Simulation summary

r2SCAN ΔSCF on r2SCAN+rVV10 geometries run on amorphous HfO2 with a surface OH density of 6.7 nm⁻², surface Hf atom (bonded to 6 O; 3.3 Å below the surface's top heavy atom; one of 4 alike) (remark: its lab check passed, but had no case like this; one small patch, and a learned potential made the glass; its calibration, in a metal, may not carry over; less sure for a transition metal in a compound) finished: Hf 4f7/2 BE (vs. E_vac, one-point calibration to experiment) = 20.79 eV